First-principles data

orthorhombic Sr5As4 [Cmce] by r2SCAN+rVV10 -> bulk modulus 44 GPa
β-vanadia by r2SCAN+rVV10 -> bulk modulus 66 GPa; vs measured: V2O5 (Pmmn): bulk modulus = 50 GPa
rhombohedral Zn(OH)2·H2O [R3] by DFT (r2SCAN) -> bulk modulus 24 GPa
monoclinic BiSbSe3S [Cm] by r2SCAN+rVV10 -> bulk modulus 30 GPa
rhombohedral ordered TlScTe1.5Se0.5 [R-3m] by DFT (r2SCAN) -> bulk modulus 38 GPa
rhombohedral Li3Ag3PbBr8 [R-3m] by r2SCAN+rVV10 -> bulk modulus 31 GPa
IrZn2 [I4/mmm] by r2SCAN+rVV10 -> bulk modulus 182 GPa
orthorhombic CoNi2Ga2Ge [P212121] by DFT (r2SCAN) -> bulk modulus 170 GPa
orthorhombic TaW2ReS8 [Pmmn] by r2SCAN+rVV10 -> bulk modulus 59 GPa
hexagonal Rh3GaPb2 [P6/mmm] by DFT (r2SCAN) -> bulk modulus 131 GPa
orthorhombic K2CoO3 [Cmcm] by r2SCAN+U -> bulk modulus 42 GPa
trigonal Ba2RuC18H18Cl6 [P-3] by r2SCAN+rVV10 -> bulk modulus 46 GPa
orthorhombic ordered MgGe0.5Si0.5N2 [Pmn21] by DFT (r2SCAN) -> bulk modulus 174 GPa
tetragonal LaCu2Ga8 [I4/mmm] by DFT (r2SCAN) -> bulk modulus 85 GPa
zircon-type scandium orthoarsenate [I41/amd] by DFT (r2SCAN) -> bulk modulus 162 GPa
monoclinic ordered GaSe0.5S0.5 [P2/m] by r2SCAN+rVV10 -> bulk modulus 31 GPa
tetragonal Sr3PbSeS3 [P4/nmm] by r2SCAN+rVV10 -> bulk modulus 54 GPa
tetragonal KNaTaWO6 [P4bm] by DFT (r2SCAN) -> bulk modulus 190 GPa
trigonal YAgS2 [P-3m1] by r2SCAN+rVV10 -> bulk modulus 72 GPa
hexagonal Ti5Pt3 [P63/mcm] by DFT (r2SCAN) -> bulk modulus 175 GPa
tetragonal MgHfZr [I4mm] by DFT (r2SCAN) -> bulk modulus 68 GPa
rhombohedral ordered Ga1.5Al0.5O3 [R-3] by DFT (r2SCAN) -> bulk modulus 217 GPa
Ba2Cu3 [R-3m] by r2SCAN+rVV10 -> bulk modulus 28 GPa
trigonal Al2WSiON4 [P3m1] by r2SCAN+rVV10 -> bulk modulus 142 GPa
monoclinic NiTi2O5 [C2/c] by r2SCAN+U -> bulk modulus 193 GPa
monoclinic Pt2InSbSe2 [P21] by DFT (r2SCAN) -> bulk modulus 112 GPa
tetragonal Zr2Fe [I4/mcm] by DFT (r2SCAN) -> bulk modulus 101 GPa
FeVO3 [Pna21] by r2SCAN+U -> bulk modulus 201 GPa
trigonal Re3CO [P-3m1] by DFT (r2SCAN) -> bulk modulus 141 GPa
monoclinic Pt13As2S24 [C2/m] by DFT (r2SCAN) -> bulk modulus 49 GPa
MgTiSb2O8 [Cmmm] by DFT (r2SCAN) -> bulk modulus 191 GPa
trigonal Cu5Zn4Al [P-3m1] by DFT (r2SCAN) -> bulk modulus 130 GPa